r2SCAN shifted to the HSE06 gap predicts that Nd3EuO4Cl4 in Pmm2 (remark: 4f levels left out) has an onset of direct absorption at 1 per μm of 2.86 eV, a calculated onset above band gap of 0.00 eV, an onset of direct absorption at 10 per μm of 3.04 eV, a direct absorption at 589 nm of 0.00 per μm and an efficiency of an ideal solar cell 0.5 μm thick by direct absorption of 6.2 %.

r2SCAN shifted to the HSE06 gap gives Cd2Ge7O16 in P-4b2 an onset of direct absorption at 1 per μm of 4.42 eV, a calculated onset above band gap of 0.12 eV, an onset of direct absorption at 10 per μm of 5.63 eV, a direct absorption at 589 nm of 0.00 per μm and an efficiency of an ideal solar cell 0.5 μm thick by direct absorption of 0.0 %.

r2SCAN shifted to the HSE06 gap predicts that olivine-type sodium tetrachlorozincate has an onset of direct absorption at 1 per μm of 6.17 eV, a calculated onset above band gap of 0.03 eV, an onset of direct absorption at 10 per μm of 6.70 eV, a direct absorption at 589 nm of 0.00 per μm and an efficiency of an ideal solar cell 0.5 μm thick by direct absorption of 0.0 %.

r2SCAN shifted to the HSE06 gap predicts that Ca2Ge(PO4)2·2H2O in P-1 has an onset of direct absorption at 1 per μm of 5.46 eV, a calculated onset above band gap of 0.28 eV, an onset of direct absorption at 10 per μm of 5.64 eV, a direct absorption at 589 nm of 0.00 per μm and an efficiency of an ideal solar cell 0.5 μm thick by direct absorption of 0.0 %.